First-principles data

Crystal, Symmetry, Functional, Formation energy [eV per atom]
BaSbAsP, No. 8, PET-OMAD-S (machine-learned potential), -0.56
Hf2ZrZnP, No. 36, PBEsol, -0.64
ordered BaSe0.5Te0.5, No. 166, SevenNet-l3i5 (machine-learned potential), -1.94
Al2BP3, No. 44, r2SCAN, -0.49
Co3PtCu3, No. 160, PBEsol, 0.14
MoRuNi, No. 11, PET-OMat-S (machine-learned potential), -0.04
CaY2Au2ZnIn3, Imm2, HSE06, -0.70
TiV5S6, P-31m, RPA@r2SCAN, -1.17